Computed values

* Cl occupying the oxygen site in amorphous 5:1:6 In-Ga-Zn oxide, Fermi energy set to the CBM, with respect to ½Cl2 and ½O2: HSE (remark: a learned potential made the glass; not checked against measurements; the sites that gave a value needn't be typical; some sites trap no further electrons; some of its traps are shallow in r2SCAN, and may ionise in a larger cell) σ of the defect formation energy E^f over all sampled sites for q = -1 0.42 eV
* single hydrogen atom at an oxygen vacancy site in amorphous In-Sn-Zn oxide, cation ratio In:Sn:Zn = 1:1:1, Fermi energy set to the CBM, with respect to ½O2 and ½H2: DD-PBE0 (remark: a learned potential made the glass; not checked against measurements; some of its traps are shallow in r2SCAN, and may ionise in a larger cell; at some sites another trap is over 1 eV lower) σ of the defect formation energy E^f over all sampled sites for q = -1 0.86 eV
* interstitial Cl in amorphous Ga-Zn oxide (Ga:Zn = 1:5), Fermi level at the conduction band minimum, against ½Cl2: HSE (remark: a learned potential made the glass; not checked against measurements) σ of the defect formation energy E^f over all sampled sites for q = -1 0.38 eV
* O vacancy in amorphous In2O3 (in cells of 150 atoms), E_F = E_CBM, μ = ½E(O2): HSE06 (relaxed in HSE06) (remark: a learned potential made the glass; not checked against measurements; some of its traps are shallow in r2SCAN, and may ionise in a larger cell) σ of the defect formation energy E^f over all sampled sites for q = 0 0.46 eV
* interstitial F in amorphous Ga-Zn oxide (Ga:Zn = 1:2), Fermi level at the conduction band minimum, against ½F2: DD-PBE0 (remark: a learned potential made the glass; not checked against measurements) σ of the defect formation energy E^f over all sampled sites for q = -1 0.27 eV
* single hydrogen atom at an oxygen vacancy site in amorphous Ga-Sn-Zn oxide, cation ratio Ga:Sn:Zn = 1:2:4, Fermi energy set to the CBM, with respect to ½O2 and ½H2: HSE (remark: a learned potential made the glass; not checked against measurements; some of its traps are shallow in r2SCAN, and may ionise in a larger cell; at some sites another trap is over 1 eV lower) σ of the defect formation energy E^f over all sampled sites for q = -1 0.41 eV
* H-occupied O vacancy in amorphous In-Sn oxide with In:Sn = 5:1, Fermi energy set to the CBM, with respect to ½O2 and ½H2: DD-PBE0 (remark: a learned potential made the glass; not checked against measurements; some of its traps are shallow in r2SCAN, and may ionise in a larger cell; at some sites another trap is over 1 eV lower) σ of the defect formation energy E^f over all sampled sites for q = -1 0.77 eV
* H interstitial in amorphous In-Zn-O (In:Zn = 1:3), E_F = E_CBM, μ = ½E(H2): HSE06 (relaxed in HSE06) (remark: a learned potential made the glass; not checked against measurements) σ of the defect formation energy E^f over all sampled sites for q = +1 0.22 eV